compound  symmetry  system  method  remark  surface energy [J/m²]  measured
B20 PtAl  -  (001) facet, 4.9 Å thick layer  PET-OMAD-S (machine-learned potential)  -  1.55  -
ordered W0.5Mo0.5N  No. 156  (11-20) facet, 8.7 Å thick layer  DFT (LDA)  doubtful: it includes the strain energy of another functional's geometry  1.84  -
Li2TaSbO6  No. 148  (11-20) facet, 7.8 Å thick layer  DFT-PBEsol  -  1.52  -
Zn4SSe2Te  No. 156  (11-20) facet, 10.2 Å thick layer  PET-MAD-S 1.6 (machine-learned potential)  -  0.31  -
Fe3Ni2  C2/m  (110) surface, 11.3 Å film  DFT-PBEsol  -  2.58  -
Hf2Ti7  No. 38  (010) facet, 6.8 Å thick layer  PET-OMat-S (machine-learned potential)  -  1.87  -
AuAg  No. 166  (11-20) facet, 8.8 Å thick layer  revPBE  doubtful: it includes the strain energy of another functional's geometry  0.71  -
ZrNiSi2  No. 31  (010) facet, 17.2 Å thick layer  DFT-PBEsol  doubtful: it includes the strain energy of another functional's geometry  2.26  -
In  I4/mmm  (100) surface, 3.8 Å film  DFT-PBEsol  -  0.60  In (I4/mmm): mean surface energy 0.674 J/m² (high temperature, near melting point)
PbSnSTe  No. 160  (11-20) facet, 4.3 Å thick layer  PET-OMAD-S (machine-learned potential)  -  0.23  -
ordered W0.5Mo0.5Si2  No. 12  (100) facet, 15.7 Å thick layer  DFT-PBE  -  2.40  -
ordered GaAs0.4Sb0.6  No. 44  (100) facet, 4.2 Å thick layer  DFT-PBEsol  -  0.49  -
Ca2CuO2Cl2  No. 139  (100) facet, 5.7 Å thick layer  DFT-PBEsol  -  0.94  -
FeB-type TiSi  -  (100) facet, 13.1 Å thick layer  DFT-PBE  -  2.32  -
TaNb3AsP3  No. 8  (010) facet, 5.0 Å thick layer  DFT-PBEsol  -  2.86  -
B20 CoSi  P213  (001) surface, 13.2 Å film  SCAN  doubtful: it includes the strain energy of another functional's geometry  2.24  -
VW2Ge2Si4  No. 69  (010) facet, 8.0 Å thick layer  DFT-PBE  -  1.89  -
LuS  No. 194  (10-10) facet, 9.4 Å thick layer  vdW-DF2  doubtful: it includes the strain energy of another functional's geometry  0.81  -
HfTiSi4  Amm2  (010) surface, 7.2 Å film  optB88-vdW  doubtful: it includes the strain energy of another functional's geometry  2.08  -
Nb2Mn  No. 164  (0001) facet, 8.5 Å thick layer  SevenNet-0 (machine-learned potential)  -  2.20  -
Ru2PtNi  No. 47  (110) facet, 8.7 Å thick layer  DFT (r2SCAN)  -  2.15  -
zincblende GaAs  -  (110) facet, 6.0 Å thick layer  DFT (LDA)  -  0.85  surface energy 0.73 J/m² (single crystal, (110) face, indentation bend fracture)
Ga2AlP2As  P3m1  (11-20) surface, 3.9 Å film  DFT-PBEsol  -  0.67  -
WGeSi  No. 107  (110) facet, 6.9 Å thick layer  DFT-PBE  doubtful: it includes the strain energy of another functional's geometry  1.97  -
Mg2PBr  R3m  (11-20) surface, 4.2 Å film  DFT-PBE  -  0.31  -
ordered Hf0.5Zr0.5H2  No. 12  (010) facet, 3.5 Å thick layer  PET-MAD-S 1.6 (machine-learned potential)  -  1.52  -
ordered AlP0.5As0.5  No. 160  (11-20) facet, 3.9 Å thick layer  DFT-PBEsol  -  0.73  -
Ga2AlAs2Sb  No. 156  (11-20) facet, 6.3 Å thick layer  DFT-PBEsol  doubtful: it includes the strain energy of another functional's geometry  0.67  -
Ni3Fe  No. 139  (100) facet, 7.1 Å thick layer  DFT-PBE  -  2.28  -
ZnSiCS  No. 160  (11-20) facet, 9.9 Å thick layer  PBEsol+D3(BJ)  doubtful: it includes the strain energy of another functional's geometry  1.40  -
NiAgCu2  No. 11  (010) facet, 4.0 Å thick layer  DFT-PBE  doubtful: it includes the strain energy of another functional's geometry  1.68  -
L12 ScIn3  No. 221  (111) facet, 7.7 Å thick layer  DFT-PBE  doubtful: it includes the strain energy of another functional's geometry  0.55  -